First-principles data

With DFT (r2SCAN), we obtain for tetragonal Co5Si2B (I4/mcm, no. 140) a theoretical density of 7.58 g cm⁻³, a decomposition energy ΔEd (compound minus competing phases) of 28 meV per atom, an atomization energy per atom of 5.16 eV per atom and a Fermi-level density of states of 0.45 per eV per atom. With r2SCAN+D4, we obtain for monoclinic TiV6O17 (C2/m, no. 12) a net magnetization of 0.0 μ_B/atom. With DFT (r2SCAN), we obtain for rhombohedral Co3Ga3O8 (R-3m, no. 166) a volume per atom of 10 Å³ per atom. With DFT (r2SCAN), we obtain for tetragonal BaAuF (P4/nmm, no. 129) a theoretical density of 7.99 g cm⁻³, a decomposition energy ΔEd (compound minus competing phases) of 107 meV per atom and an atomization energy per atom of 4.51 eV per atom. Calculations on orthorhombic IrAlSi (Aea2, no. 41) with an optimally tuned hybrid with spin-orbit coupling yield a calculated band gap Eg of 0.9 eV. With DFT (r2SCAN), we obtain for triclinic GaSi2PO2N4 (P1, no. 1) (temperature: 300) a largest principal value of the r2SCAN BTE lattice thermal conductivity tensor at 300 K of 45.71 W/mK, an isotopically pure average lattice thermal conductivity at 300 K (r2SCAN, BTE) of 41.81 W/mK, a r2SCAN BTE 4ph share of heat-carrying phonon scattering at T = 300 K of 5.9 %, a Λ50 at 300 K (phonon BTE, r2SCAN) of 312.4 nm, a lattice thermal conductivity κa at 300 K from r2SCAN BTE calculations of 38.88 W/mK and a BTE-calculated b-direction phonon thermal conductivity κph at 300 K in r2SCAN of 36.19 W/mK. With DFT (r2SCAN), we obtain for the (001) surface plane of perovskite sodium antimonate an ionization energy of 7.0 eV. Calculations on orthorhombic Cu2Ag6Zn3Si2 (Pmma, no. 51) with r2SCAN, at 300 K with vibrations yield an equilibrium volume at 300 K (r2SCAN + phonons) of 15.78 Å³ per atom. Calculations on the (010) surface plane of orthorhombic NbTe3 (Cmcm, no. 63) with r2SCAN+rVV10 yield a workfunction of 5.0 eV. Calculations on monoclinic Ti3Ru2O11 (C2/c, no. 15) with hybrid DFT (HSE06) yield a calculated band gap Eg of 1.6 eV. Calculations on tetragonal ScHf2N3 (I4/mmm, no. 139) with DFT (r2SCAN) yield a bulk modulus of 261 GPa. Calculations on rhombohedral Ca2Pt3O8 (R-3m, no. 166) with DFT (r2SCAN) yield a mean linear thermal expansion coefficient at 300 K within the full quasi-harmonic approximation (r2SCAN) of 4.9 ppm/°C, an absolute ratio of negative- to positive-Grüneisen mode contributions to thermal expansion at 300 K, calculated with r²SCAN of 6 % and a r2SCAN-calculated κph/CLTE at T = 300 K of 5.55 MW/m.